DFT results

ZrHfO4 (space group P-1), Cu(i), ordered alloy, chemical potentials referenced to the elemental phases by HSE (remark: a lower state may be missing; not checked against measurements) → E_form (E_F at midgap) 2.22 eV, ground-state defect charge for E_F − E_V = E_g/2 1 e, defect formation energy ΔH_D,q (q = +3, E_F = E_V) -3.66 eV, defect formation energy ΔH_D,q (q = +2, E_F = E_V) -2.94 eV, defect formation energy ΔH_D,q (q = +1, E_F = E_V) -0.51 eV, defect formation energy ΔH_D,q (q = -1, E_F = E_V) 8.97 eV